First-principles data

amorphous InGaZnO4 with a low mass density of 5.53 g cm⁻³, In atom (bonded to 6 O at 2.06 to 2.36 Å), quenched sample no. 8, free of defects by r2SCAN (remark: such values missed their lab check, which had only other elements; a learned potential made the glass) => nuclear quadrupole interaction constant C_Q(¹¹⁵In) 218 MHz, asymmetry parameter of the nuclear quadrupole interaction 0.44
the reaction CH3C* + O* → CH2C* + OH* on Mo(110) by RPBE//rev-vdW-DF2 => activation barrier with respect to the separately adsorbed reactants 1.73 eV
Ru(0001), with a quarter layer of O in hcp hollows (2×2), C atom (bonded to O and 3 C) of intact adsorbed tBuOH, coverage 0.99 per nm² by r²SCAN ΔSCF on r²SCAN+rVV10 geometries (remark: not checked against measurements; the hole is probably overscreened in this small cell) => core-level C 1s binding-energy shift (relative to C bonded to O and 3 C in gaseous tBuOH, after adding the adsorbate-free surface's work function) -0.37 eV, final-state (screening) part of the C 1s shift (relative to C bonded to O and 3 C in gaseous tBuOH, after adding the adsorbate-free surface's work function) -1.86 eV
SiO2 in a low-density amorphous state, one Ar atom, in the ring of 8 Si and 8 O forming one cell's limiting constriction, whose centre lies 2.74 Å from the nearest atom of the undistorted network, shortest contact 2.90 Å for Ar···O by r²SCAN+rVV10 (remark: not checked against measurements; the glass is a bond-switching model) => percolation barrier for permeation through the glass, measured from the free gas 0.01 eV, migration barrier from the lowest-energy site to the highest saddle point on the most favorable path through the glass 0.27 eV, change in the permeation barrier due to zero-point motion 0.01 eV